Simulation summary

YRu$_3$SnSi (No. 187) (ε$_{biax}$ = +3.6% in the (0001) plane, all other strains zero) was studied in PBE, where its mean nearest-neighbour (NN) spacing equals 2.679 angstrom, its shortest Ru–neighbor distance in the first coordination shell equals 2.505 angstrom and its longest Ru bond length in the first coordination shell equals 3.150 angstrom.
Within PBE+D3(BJ), MgZnCl4 (C2/m) (+1.6% biaxial strain in the (100) plane) (remark: without LO-TO splitting) is found to have a highest-frequency Γ mode without LO–TO splitting of 312 1/cm.
Within PBE, β-Mo$_2$N (biaxial ε$_∥$ = +1.2%, (001) plane) is found to have a density of electronic states g(E) within roughly 0.2 eV on either side of the Fermi level of 0.680 states/eV per atom.
Mg3ZnO4 (Imm2) was studied in RPBE, where its average electron effective mass equals 0.32 m₀.
Within PBE, Ag3Cu3Sn2 (Pm) (+2% biaxial strain in the (100) plane) is found to have a lattice constant a of 5.054 angstrom, a b of 4.690 angstrom, a unit-cell parameter c of 5.843 angstrom, a crystallographic density D$_x$ of 9.014 g/cm^3, a mean nearest-neighbour (NN) spacing of 2.795 angstrom and a shortest Sn–neighbor distance in the first coordination shell of 2.790 angstrom.
In3BAs4 (Cm) was studied in PBEsol, where its ⟨d$_{NN}$⟩ (B site, 4-fold coordination) equals 2.205 angstrom.
Within PET-OMAD-S (machine-learned potential), TaTiN$_2$ (No. 187) is found to have a bulk elastic modulus of 278 GPa.
YBiV$_2$O$_8$ (No. 119) (biaxial ε$_∥$ = -3%, (110) plane) was studied in PBEsol, where its strain-induced change in total energy equals 13.48 meV per atom and its average of the two in-plane principal stresses (tension taken as positive) equals -5.233 GPa.
MgZn$_5$O$_6$ (No. 146) (ε$_{biax}$ = +2% in the (0001) plane, all other strains zero) was studied in rigid-ion Morse (force field), where its strain-induced change in total energy equals 9.439 meV per atom and its average of the two in-plane principal stresses (tension taken as positive) equals 6.129 GPa.
Within PBE, WCrN (P4/nmm) (on the lattice of NbCrN) is found to have a density of electronic states g(E) within roughly 0.2 eV on either side of the Fermi level of 0.541 states/eV per atom.
Within PET-OMat-S (machine-learned potential), RuAl3 (R-3m) is found to have an E$_{form}$ of -0.2 eV atom⁻¹.
Experimentally, RbBr (rock salt, Fm-3m) has a band gap of 7.2 eV (mostly low-temperature values). RbBr (No. 221) was studied in GW (G0W0@PBE), where its theoretical minimum vertical band gap equals 7.051 eV.